Calculated properties

Within r2SCAN molecular dynamics, one impact of a neutral 50 eV Ar atom on reconstructed β-Si3N4(0001) surface, free of adsorbates (impinging along the normal, 0.1 Å off the middle of the widest gap between top atoms, lateral distances 0.24 Å to N sitting 1.7 Å below the top and 1.54 Å to Si sitting 1.9 Å below the top, 0 K slab) (remark: not checked against measurements; the slab is thin for this impact; one trajectory, not a mean) is found to have a reflected Ar kinetic energy of 4.34 eV, a retained energy fraction of reflected Ar of 8.7 %, an exit angle of the scattered Ar from the surface normal of 14 deg and a scattering angle of reflected Ar relative to the incident direction of 166 deg.

Within DD-RSH-CAM, interstitial Au in CaF2 (space group Fm-3m) (remark: a lower state may be missing; the guest may have taken a host atom's site; spin-orbit coupling matters here, and is left out; less sure for a partly filled d or f shell; the carriers may be the host's own; a charge may not be stable; the host's gap may be too wide; this method missed its lab check) is found to have a (3+/2+) triple donor level above the valence band of 4.26 eV and a (3+/2+) triple donor level below the conduction band of 9.08 eV.

Within r2SCAN+rVV10, h-BN-like AlN with 33.3% Y substitution on the cation sublattice, layers constrained to be planar (ε_xx = ε_yy = -2% referred to the wurtzite phase's (0001) plane, one SQS realization, Al32Y16N48) (remark: not checked against measurements) is found to have an energy relative to the wurtzite film of 442.0 meV per formula unit.

Within DFT-r2SCAN, Be (space group P63/mmc) (in tension along [2-1-10], other stresses relaxed) is found to have a lateral strain in the [0001] direction at 13.8% elongation of -1.4 % and a lateral strain in the [0001] direction at 14.4% elongation of -1.6 %.

Within PBEsol on HSE06 geometries, a vanadium-on-Al substitution in wurtzite aluminum nitride (charge +1, spin 1/2, about Cs symmetry, nucleus: Al with 4 N at 1.88 to 1.92 Å, 3.12 Å from the atom with the most spin) (remark: not a gapped ground state in this method; sensitive to the k-mesh; rough, as it's sensitive to the k-mesh; the isotropic part lacks core polarization) is found to have an a_iso(²⁷Al) of 4.60 MHz and an axial part b of the aluminum-27 hyperfine interaction (A∥ = A_iso + 2b) of 0.51 MHz.

The reaction Hf(NH2)3* + F* + NH3(g) → Hf(NH2)4* + HF(g) at a top Hf atom (originally bonded to 6 F) on HfF4(100) (1.52 nm² cell) was studied in RPBE//r2SCAN+rVV10 (remark: not checked against measurements), where its ligand uptake energy (negative = exothermic) equals 1.45 eV.

Within r2SCAN on HSE06 geometries, a Cd-on-Ga substitution next to a Cd-on-Ga substitution in zincblende gallium(III) phosphide (space group F-43m) (charge -1, spin 1/2, about C2v symmetry, nucleus: P with 4 Ga at 2.35 to 2.36 Å, 6.61 Å from the atom with the most spin, mean of 4 alike) is found to have a local spin population from Voronoi analysis of 0.014 electrons.

The reaction ZrH* + F* + SiH4(g) → ZrH2* + SiH3F(g) at a top Zr atom (originally bonded to 6 F; already out on the surface, 6.4 Å from its lattice site) on fluorine-terminated m-ZrO2(-111) with a F surface density of 18.0 nm⁻² (on a reconstructed surface, cell area 1.33 nm²) was studied in HSE06-D3(BJ)//r2SCAN+rVV10 (remark: not checked against measurements; includes a rearrangement of the surface; the surface has many rebuilt forms, and lower ones may exist; the surface is metastable, as it has a lower form), where its ligand uptake energy (negative = exothermic) equals 0.60 eV.

the gas-phase conversion of TiCl3I to TiCl2I2 via protonolysis by HI with release of HCl was studied in ωB97X-D3(BJ), where its Ti–Cl bond distance (reacting bond, first reactant) equals 2.16 Å, its Mayer bond order of the first reactant's reacting titanium–chlorine bond equals 1.21, its Hirshfeld charge q_Ti in reactant 1 equals 0.36 e, its H–I interatomic distance for the bond undergoing reaction in the second reactant equals 1.61 Å and its Mayer bond order of the reacting H-I bond in the second reactant equals 0.99.

Within harmonic transition-state theory on r2SCAN+rVV10//rev-vdW-DF2, the reaction of adsorbed MoCl5 with adsorbed Al to give adsorbed MoCl4 and adsorbed AlCl on Mo(110) pre-covered with 14.3 Al atoms per nm² (lateral cell area: 1.12 nm²) (remark: the same calculation in rev-vdW-DF2 missed its lab check on clean surfaces' barriers; it may split as it lands; a lower path, on which other bonds change too, may exist; may be too fast, as any rise to the separated fragments isn't counted) is found to have a log10 of the forward rate coefficient in s⁻¹ per surface site at 200 °C, for unit coverages of the reactants of 2.8, a log10 of the forward rate coefficient in s⁻¹ per surface site at 300 °C, for unit coverages of the reactants of 4.7 and a log10 of the forward rate coefficient in s⁻¹ per surface site at 400 °C, for unit coverages of the reactants of 6.0.

Within r2SCAN on HSE06 geometries, a Li-on-Mg substitution in periclase (magnesia) (spin-1/2 center with net charge 0 and nearly C4v symmetry) (remark: HSE06, which gave the structure, may spread the hole too far) is found to have a N↑ − N↓ summed over all Li atoms of 0.00 electrons, a N↑ − N↓ summed over all Mg atoms of -0.03 electrons and a N↑ − N↓ summed over all O atoms of 1.03 electrons.

Within DFT-r2SCAN, an In atom (with a share of the trapped electrons; neighbours O at 2.10, 2.28 and 2.30 Å; nearest metal Zn at 2.63 Å; 2.08 Å from the defect) at an O vacancy holding one H (charge -1; as H on metal; the missing O was bonded to 2 In and 2 Zn; nearest metals Zn at 1.8 Å, Zn at 2.0 Å, In at 2.1 Å, In at 2.6 Å and Zn at 3.8 Å) in amorphous InGaZnO4 (remark: a learned potential made the glass; it may ionize in a larger cell; metals trap two of the electrons, and in HSE06 such forms are almost never as stable as charge +1) is found to have an increase in s-electron count within the atomic sphere relative to the same atom without the defect of 0.32.